First-principles data

Pa-3 PdAs₂(110) grown on Pmc2₁ ScAlN₂(010) [wurtzite (10-10)] by r2SCAN+rVV10 (remark: this method failed a lab check: work of separation) -> interfacial work of separation 1.69 J m-2